{"compound": "orthorhombic ScFe2GeC", "space_group": "No. 63", "method": "DFT (r2SCAN)", "max. atomic moment [Bohr magnetons]": 1.79, "magnetization [T]": 0.00, "spin polarization ratio at the Fermi energy (absolute value) [%]": 0.00, "energy gain of the FM state over the most stable alternative spin configuration [meV per magnetic atom]": -144.8}
{"compound": "orthorhombic LaCoB4", "space_group": "No. 55", "method": "DFT (r2SCAN)", "remark": "the magnetic order is undecided", "max. atomic moment [Bohr magnetons]": 1.17, "magnetization [T]": 0.19, "spin polarization ratio at the Fermi energy (absolute value) [%]": 63, "energy gain of the FM state over the most stable alternative spin configuration [meV per magnetic atom]": 0.0}
{"compound": "Gd2MoO5", "space_group": "C2/m", "method": "DFT (r2SCAN)", "remark": "the magnetic order is undecided", "max. atomic moment [Bohr magnetons]": 6.88}
{"compound": "orthorhombic Ni2FeF7", "space_group": "No. 20", "method": "r2SCAN+U", "max. atomic moment [Bohr magnetons]": 4.03, "magnetization [T]": 0.00, "energy gain of the FM state over the most stable alternative spin configuration [meV per magnetic atom]": -46}
{"compound": "orthorhombic Co2Sn2Ge", "space_group": "No. 63", "method": "DFT (r2SCAN)", "remark": "the magnetic order is undecided", "max. atomic moment [Bohr magnetons]": 0.67, "magnetization [T]": 0.00, "spin polarization ratio at the Fermi energy (absolute value) [%]": 0.00, "energy gain of the FM state over the most stable alternative spin configuration [meV per magnetic atom]": -1}
{"compound": "monoclinic AgTiO2", "space_group": "No. 12", "method": "r2SCAN+U", "max. atomic moment [Bohr magnetons]": 0.14, "magnetization [T]": 0.01, "spin polarization ratio at the Fermi energy (absolute value) [%]": 31, "energy gain of the FM state over the most stable alternative spin configuration [meV per magnetic atom]": 14}
{"compound": "monoclinic CaNiSnN2", "space_group": "No. 11", "method": "DFT (r2SCAN)", "remark": "the magnetic order is undecided", "max. atomic moment [Bohr magnetons]": 0.61, "magnetization [T]": 0.06, "spin polarization ratio at the Fermi energy (absolute value) [%]": 45, "energy gain of the FM state over the most stable alternative spin configuration [meV per magnetic atom]": 0.0}
{"compound": "monoclinic Cu3VS3", "space_group": "No. 3", "method": "r2SCAN+rVV10", "max. atomic moment [Bohr magnetons]": 2.15, "magnetization [T]": 0.00, "spin polarization ratio at the Fermi energy (absolute value) [%]": 0.00, "energy gain of the FM state over the most stable alternative spin configuration [meV per magnetic atom]": -72}
{"compound": "Sc2WCoOs4B2", "space_group": "P4/mbm", "method": "DFT (r2SCAN)", "remark": "the magnetic order is undecided", "max. atomic moment [Bohr magnetons]": 0.57, "magnetization [T]": 0.00, "spin polarization ratio at the Fermi energy (absolute value) [%]": 0.00, "energy gain of the FM state over the most stable alternative spin configuration [meV per magnetic atom]": -1}
{"compound": "hexagonal TaFe2As3", "space_group": "No. 187", "method": "r2SCAN+rVV10", "max. atomic moment [Bohr magnetons]": 2.89, "magnetization [T]": 0.00, "spin polarization ratio at the Fermi energy (absolute value) [%]": 0.00, "energy gain of the FM state over the most stable alternative spin configuration [meV per magnetic atom]": -165.2}
{"compound": "BaLa3O3", "space_group": "P4/nmm", "method": "DFT (r2SCAN)", "remark": "the magnetic order is undecided", "max. atomic moment [Bohr magnetons]": 0.07, "magnetization [T]": 0.00, "spin polarization ratio at the Fermi energy (absolute value) [%]": 4}
{"compound": "rhombohedral Ti5VCrBi", "space_group": "No. 160", "method": "DFT-PBEsol", "max. atomic moment [Bohr magnetons]": 0.67, "magnetization [T]": 0.09, "spin polarization ratio at the Fermi energy (absolute value) [%]": 7}
{"compound": "NiAs-type CoSe", "space_group": "No. 194", "method": "DFT (r2SCAN)", "max. atomic moment [Bohr magnetons]": 1.53, "magnetization [T]": 0.52, "spin polarization ratio at the Fermi energy (absolute value) [%]": 6, "energy gain of the FM state over the most stable alternative spin configuration [meV per magnetic atom]": 12.7}
{"compound": "monoclinic SrCuS2O6", "space_group": "No. 4", "method": "DFT (r2SCAN)", "remark": "the magnetic order is undecided", "max. atomic moment [Bohr magnetons]": 0.68, "magnetization [T]": 0.02, "spin polarization ratio at the Fermi energy (absolute value) [%]": 32, "energy gain of the FM state over the most stable alternative spin configuration [meV per magnetic atom]": 0.0}
{"compound": "monoclinic Pt2IrO6", "space_group": "No. 12", "method": "DFT (r2SCAN)", "max. atomic moment [Bohr magnetons]": 0.36, "magnetization [T]": 0.00, "spin polarization ratio at the Fermi energy (absolute value) [%]": 0.00, "energy gain of the FM state over the most stable alternative spin configuration [meV per magnetic atom]": -11}
{"compound": "orthorhombic Sr5V6O18", "space_group": "No. 65", "method": "DFT (r2SCAN)", "max. atomic moment [Bohr magnetons]": 0.63, "magnetization [T]": 0.00, "spin polarization ratio at the Fermi energy (absolute value) [%]": 0.00, "energy gain of the FM state over the most stable alternative spin configuration [meV per magnetic atom]": -9}